First-principles data

## cubic Nb2O6PbSr (space group Fm-3m)
PBEsol results
incompressibility: 193 GPa

## cubic Ba2O6SnTa (space group Fm-3m)
PBE results
incompressibility: 122 GPa

## rhombohedral Al3As3In2P2 (space group R3m)
PET-OMAD-S (machine-learned potential) results
incompressibility: 67 GPa

## orthorhombic Al4Nb3O16Ta (space group Immm)
MACE-MPA-0 (machine-learned potential) results
incompressibility: 198 GPa